| Compound | Case | Theory | Remark | Result |
|---|---|---|---|---|
| amorphous phase of InGaZnO₄ (270 K/ps quench) | O atom (bonded to 2 In and 1 Ga at 1.97 to 2.16 Å), defect-free, quenched sample 5 | HSE06 on r2SCAN geometries | such values missed their lab check; a learned potential made the glass | C_Q(¹⁷O) 3.46 MHz |
| amorphous multicomponent oxide with In, Ga and Zn cations in a mole ratio of 3:1:2 | O atom (bonded to 2 In and 2 Zn; 3.04 Å from the defect) at an O vacancy (charge 0; the missing O was bonded to 3 In and 1 Zn; nearest metals Zn at 1.5 Å, In at 2.0 Å, In at 2.4 Å, In at 2.7 Å and In at 3.4 Å) | r2SCAN meta-GGA | such values missed their lab check; a learned potential made the glass; includes a lasting rearrangement of the glass | C_Q(¹⁷O) 2.96 MHz; η (EFG) 0.64 |
| In₂O₃ with an amorphous structure | O atom (bonded to 4 In; 3.23 Å from the defect) at an O vacancy (charge +2; the missing O was bonded to 4 In; nearest metals In at 2.1 Å, In at 2.2 Å, In at 2.3 Å, In at 2.7 Å and In at 3.5 Å) | HSE06 on r2SCAN geometries | such values missed their lab check; a learned potential made the glass; the structure isn't a minimum in HSE06; includes a lasting rearrangement of the glass; the sign means little, as η is near 1 | C_Q(¹⁷O) 2.63 MHz |
| amorphous In-Ga-Zn oxide (In:Ga:Zn = 2:1:3) | O atom (bonded to 1 In, 1 Ga and 2 Zn at 1.87 to 2.18 Å), defect-free, quenched sample 1 | r2SCAN meta-GGA | such values missed their lab check; a learned potential made the glass | C_Q(¹⁷O) 2.04 MHz; η (EFG) 0.66 |
| amorphous multicomponent oxide with In, Ga and Zn cations in a mole ratio of 1:1:4 | O atom (bonded to 1 Ga and 3 Zn; 2.84 Å from the defect) at an O vacancy (charge +2; the missing O was bonded to 1 In, 1 Ga and 2 Zn; nearest metals Ga at 2.0 Å, Zn at 2.1 Å, Zn at 2.6 Å, In at 2.7 Å and Zn at 3.2 Å) | r2SCAN meta-GGA | such values missed their lab check; a learned potential made the glass; includes a lasting rearrangement of the glass | C_Q(¹⁷O) 3.56 MHz; η (EFG) 0.36 |
| non-crystalline In-Zn oxide of metal composition In:Zn = 2:1 | O atom (bonded to 2 In and 1 Zn; to 3 In and 1 Zn without the defect; 1.82 Å from the defect) at an O vacancy holding one H (charge +1; as H on metal; the missing O was bonded to 3 In and 1 Zn; nearest metals Zn at 2.2 Å, In at 2.2 Å, In at 2.3 Å, In at 2.3 Å and Zn at 3.4 Å) | LAK on r2SCAN geometries | such values missed their lab check; a learned potential made the glass | C_Q(¹⁷O) 4.12 MHz |
| amorphous multicomponent oxide with In, Ga and Zn cations in a mole ratio of 4:2:3 | O atom (bonded to 2 In and 1 Ga; 3.27 Å from the defect) at an O vacancy (charge 0; the missing O was bonded to 2 In and 1 Ga; nearest metals Ga at 1.4 Å, In at 1.8 Å, In at 2.3 Å, Zn at 2.7 Å and Zn at 3.4 Å) | HSE06 on r2SCAN geometries | such values missed their lab check; a learned potential made the glass | C_Q(¹⁷O) 5.60 MHz |
| amorphous multicomponent oxide with In, Ga and Zn cations in a mole ratio of 4:1:1 | O atom (bonded to 3 In at 2.05 to 2.11 Å), defect-free, quenched sample 1 | HSE06 on r2SCAN geometries | such values missed their lab check; a learned potential made the glass | C_Q(¹⁷O) 5.25 MHz |
| non-crystalline In-Ga oxide of metal composition In:Ga = 2:1 | O atom (bonded to 3 In and 1 Ga; 3.88 Å from the defect) at an O vacancy (charge +2; the missing O was bonded to 3 In and 1 Ga; nearest metals Ga at 2.1 Å, In at 2.4 Å, In at 2.6 Å, Ga at 3.2 Å and In at 3.3 Å) | LAK on r2SCAN geometries | such values missed their lab check; a learned potential made the glass | C_Q(¹⁷O) -1.15 MHz |
| amorphous multicomponent oxide with In, Ga and Zn cations in a mole ratio of 1:2:1 | O atom (bonded to 1 In and 2 Ga; 3.09 Å from the defect) at an O vacancy holding two H (charge +2; as one H on metal and a hydroxyl; the missing O was bonded to 1 In, 2 Ga and 1 Zn; nearest metals Zn at 1.8 Å, In at 2.0 Å, Ga at 2.4 Å, Ga at 2.8 Å and Ga at 3.2 Å) | HSE06 on r2SCAN geometries | such values missed their lab check; a learned potential made the glass; includes a lasting rearrangement of the glass | C_Q(¹⁷O) 5.90 MHz |
| amorphous In-Zn oxide (In:Zn = 1:3) | O atom (bonded to 2 In and 2 Zn; 2.75 Å from the defect) at an O vacancy holding one H (charge +1; as H on metal; the missing O was bonded to 2 In and 1 Zn; nearest metals Zn at 1.8 Å, In at 2.1 Å, Zn at 2.7 Å, In at 2.7 Å and Zn at 2.9 Å) | LAK on r2SCAN geometries | such values missed their lab check; a learned potential made the glass; includes a lasting rearrangement of the glass; the sign means little, as η is near 1 | C_Q(¹⁷O) 1.22 MHz |
| Ga₂O₃ with an amorphous structure | O atom (bonded to 3 Ga; 3.57 Å from the defect) at interstitial H (charge -1; as a hydroxyl; nearest metals Ga at 2.4 Å, Ga at 2.5 Å, Ga at 2.5 Å, Ga at 2.6 Å and Ga at 2.7 Å) | LAK on r2SCAN geometries | such values missed their lab check; a learned potential made the glass; metals trap two of the electrons, and in HSE06 such forms are almost never as stable as charge +1; includes a lasting rearrangement of the glass | C_Q(¹⁷O) 4.67 MHz |
| non-crystalline In-Ga oxide of metal composition In:Ga = 1:1 | O atom (bonded to 1 In and 2 Ga; 2.70 Å from the defect) at interstitial H (charge -1; as H on metal; nearest metals Ga at 1.8 Å, In at 2.0 Å, In at 2.7 Å, In at 3.1 Å and In at 3.4 Å) | r2SCAN meta-GGA | such values missed their lab check; a learned potential made the glass; usually not the lowest form at this charge; includes a lasting rearrangement of the glass | C_Q(¹⁷O) 5.30 MHz; η (EFG) 0.15 |
| amorphous multicomponent oxide with In, Ga and Zn cations in a mole ratio of 1:4:1 | O atom (bonded to 3 Ga; 3.14 Å from the defect) at an O vacancy (charge +2; the missing O was bonded to 1 In and 2 Ga; nearest metals Ga at 1.7 Å, Ga at 2.1 Å, In at 2.8 Å, Zn at 3.0 Å and Ga at 3.4 Å) | HSE06 on r2SCAN geometries | such values missed their lab check; a learned potential made the glass | C_Q(¹⁷O) 4.00 MHz |
| amorphous Ga-Zn oxide (Ga:Zn = 1:1) | O atom (bonded to 2 Ga and 1 Zn; 2.76 Å from the defect) at interstitial H (charge -1; as a hydroxyl; nearest metals Ga at 2.3 Å, Zn at 2.5 Å, Zn at 2.8 Å, Zn at 2.9 Å and Zn at 3.0 Å) | HSE06 on r2SCAN geometries | such values missed their lab check; a learned potential made the glass; metals trap two of the electrons, and in HSE06 such forms are almost never as stable as charge +1; includes a lasting rearrangement of the glass | C_Q(¹⁷O) 4.95 MHz |
| amorphous In-Ga-Zn oxide (In:Ga:Zn = 10:1:1) | O atom (bonded to 4 In at 2.11 to 2.23 Å), defect-free, quenched sample 3 | r2SCAN with semicore states | such values missed their lab check; a learned potential made the glass | C_Q(¹⁷O) -1.79 MHz |
| amorphous multicomponent oxide with In, Ga and Zn cations in a mole ratio of 5:1:6 | O atom (bonded to 1 In and 3 Zn; 3.67 Å from the defect) at interstitial H (charge +1; as a hydroxyl; nearest metals Zn at 2.5 Å, Zn at 2.6 Å, In at 2.6 Å, In at 2.6 Å and In at 2.8 Å) | r2SCAN meta-GGA | such values missed their lab check; a learned potential made the glass | C_Q(¹⁷O) -3.75 MHz; η (EFG) 0.54 |
| amorphous In-Ga-Zn oxide (In:Ga:Zn = 2:1:1) | O atom (bonded to 2 In and 1 Zn at 1.89 to 2.12 Å), defect-free, quenched sample 7 | r2SCAN with semicore states | such values missed their lab check; a learned potential made the glass | C_Q(¹⁷O) 4.06 MHz |
| non-crystalline In-Ga oxide of metal composition In:Ga = 3:1 | O atom (bonded to 2 In and 1 Ga at 1.83 to 2.18 Å), defect-free, quenched sample 3 | LAK on r2SCAN geometries | such values missed their lab check; a learned potential made the glass | C_Q(¹⁷O) 5.74 MHz |
| amorphous multicomponent oxide with In, Ga and Zn cations in a mole ratio of 1:1:2 | O atom (bonded to 4 Zn at 1.95 to 2.07 Å), defect-free, quenched sample 6 | HSE06 on r2SCAN geometries | such values missed their lab check; a learned potential made the glass | C_Q(¹⁷O) -2.71 MHz |
| amorphous multicomponent oxide with In, Ga and Zn cations in a mole ratio of 1:3:2 | O atom (bonded to 2 Ga and 1 Zn; 2.75 Å from the defect) at interstitial H (charge -1; as H on metal; nearest metals In at 1.8 Å, Ga at 2.7 Å, Ga at 2.7 Å, Zn at 2.8 Å and Zn at 2.9 Å) | HSE06 on r2SCAN geometries | such values missed their lab check; a learned potential made the glass; usually not the lowest form at this charge | C_Q(¹⁷O) 5.71 MHz |
| non-crystalline In-Zn oxide of metal composition In:Zn = 1:1 | O atom (bonded to 4 Zn at 1.89 to 2.00 Å), defect-free, quenched sample 1 | r2SCAN with semicore states | such values missed their lab check; a learned potential made the glass | C_Q(¹⁷O) 0.94 MHz |
| non-crystalline In-Zn oxide of metal composition In:Zn = 1:2 | O atom (bonded to 2 In and 2 Zn; 3.87 Å from the defect) at interstitial H (charge -1; as a hydroxyl; nearest metals Zn at 2.3 Å, Zn at 2.4 Å, Zn at 2.5 Å, In at 2.8 Å and Zn at 3.0 Å) | HSE06 on r2SCAN geometries | such values missed their lab check; a learned potential made the glass; metals trap two of the electrons, and in HSE06 such forms are almost never as stable as charge +1 | C_Q(¹⁷O) 2.94 MHz |
| non-crystalline In-Zn oxide of metal composition In:Zn = 1:5 | O atom (bonded to 4 Zn; to 5 Zn without the defect; 2.55 Å from the defect) at an O vacancy (charge +2; the missing O was bonded to 4 Zn; nearest metals Zn at 2.1 Å, Zn at 2.5 Å, Zn at 2.6 Å, Zn at 2.7 Å and Zn at 3.7 Å) | LAK on r2SCAN geometries | such values missed their lab check; a learned potential made the glass; includes a lasting rearrangement of the glass | C_Q(¹⁷O) 3.86 MHz |